Simulation summary

PBEsol+U run on monoclinic AlGaO8V2 (#12) (remark: doubtful) finished: electron band mass = 4.64 m_e
r2SCAN+D3(BJ) run on Ag6TaNbS8 (P-4m2) finished: electron band mass = 1.47 m_e
r2SCAN+SOC run on trigonal BiHMgRa (#156) finished: electron band mass = 0.23 m_e
r2SCAN+D4 run on CsCuSe (Cmcm) finished: electron band mass = 0.37 m_e
rev-vdW-DF2 run on orthorhombic Cu2S2SeSi (#44) (remark: doubtful) finished: electron band mass = 0.31 m_e
TASK run on InGaAl2Sb2As2 (Cm) finished: electron band mass = 0.10 m_e
DFT-LDA run on triclinic Ag2AlGaSSe3 (#1) finished: electron band mass = 0.11 m_e
GGA-PBEsol run on K2MnF2Cl4 (I4/mmm) finished: electron band mass = 1.03 m_e
r²SCAN run on Ag6N2O6SeS (R3) finished: electron band mass = 0.55 m_e
HSE run on rhombohedral As4Ga7P2Sb (#160) finished: electron band mass = 0.08 m_e
HLE16 run on KMgCuSe2 (P2/c) finished: electron band mass = 0.42 m_e
DFT-LDA run on monoclinic Be3CdTe4 (#8) finished: electron band mass = 0.42 m_e
OFR2 run on orthorhombic O4Sc4Se3 (#38) (remark: doubtful) finished: electron band mass = 0.10 m_e
HSE run on rhombohedral AuBa2FO2 (#166) finished: electron band mass = 0.70 m_e
r²SCAN run on orthorhombic C3HfSi2 (#25) finished: electron band mass = 0.36 m_e
r²SCAN run on monoclinic Cs2F2H4K3Na (#5) finished: electron band mass = 0.75 m_e